r2SCAN+rVV10 on rescaled r2SCAN geometries predicts that argon trapped by the aluminum vacancy in AlTi₂C in P6₃/mmc (remark: not checked against measurements) has a log10 of the vacancies per host atom needed to trap half of the Ar (100 °C) of -52.2, a log10 of the vacancies per host atom needed to trap half of the Ar (400 °C) of -29.5 and a log10 of the vacancies per host atom needed to trap half of the Ar (800 °C) of -19.0.